DFT results

Within the Bethe-Salpeter equation for an X-ray absorption spectrum (on r2SCAN's bands), H2OF3 (space group #3) is found to have a BSE-calculated cross-section σ at the first peak of the oxygen K-edge NEXAFS spectrum of 7.074 Mb. H2SeO4 (space group #81) was studied in the Bethe-Salpeter equation for an X-ray absorption spectrum (on r2SCAN's bands), where its BSE-calculated cross-section σ at the first peak of the oxygen K-edge NEXAFS spectrum equals 3.494 Mb.